Nb substituting for Hf in Ba₄Hf₃O₁₀ in I4/mmm (site 2a at 0 0 0) was studied in DD-RSH-CAM, where its ε(+/0) − E_v equals 4.48 eV, its E_c − ε(+/0) equals 1.96 eV, its ε(0/-) − E_v equals 5.12 eV and its E_c − ε(0/-) equals 1.32 eV.
Ba₅Pb₄SbO₁₅ in C2/m was studied in r²SCAN, where its cell volume per atom equals 16 Å^3/atom.
The neutral Ta vacancy in L12 TaRh₃ (Ta-rich) was studied in r²SCAN, where its E_form equals 4.8 eV.
The (110) surface of Hf4ZrN5 in I4/m (ending in half a plane of ZrN over HfN) was studied in r²SCAN, where its outward relaxation of surface Zr atoms relative to the slab center equals -0.15 angstrom and its outward relaxation of surface N atoms relative to the slab center equals -0.05 angstrom.
Within r2SCAN with HSE06 band edges, interstitial O in orthorhombic Ba2SiO4 in Pnma (in the growth that favours it most) (remark: further charges may be stable) is found to have a formation energy with the Fermi level at midgap of 1.78 eV.
Within HSE, the Ti vacancy in Mg₆TiO₈ in Fm3̄m is found to have an ε(3-/4-) − E_v of 3.26 eV and an E_c − ε(3-/4-) of 2.21 eV.
a TaCoP(0 0 1) slab in Pnma (Ta-terminated, with P beneath) was studied in r²SCAN, where its outward relaxation of surface Ta atoms relative to the slab center equals -0.13 angstrom.
Within r²SCAN, a Zr₂Pd₃Cu(1 1 0) slab in P4mm (Zr₂Pd₃Cu-terminated, with Zr₂Pd₃Cu beneath) is found to have a surface energy σ of 1.6 J/m^2.